We ran transition-state theory on optB88-vdW//r2SCAN+rVV10 on dicarbonyl(cyclopentadienyl)cobalt adsorbed on amorphous SiO₂ surface with an OH density of 4.1 nm⁻² (1.45 nm² supercell, gas pressure 10 Pa) (remark: not checked against measurements; one patch of a glass that a learned potential made; the slab has a lower form) and found that its log10 of the equilibrium fractional coverage by the intact molecule, ignoring reactions (250 °C) is -3.6.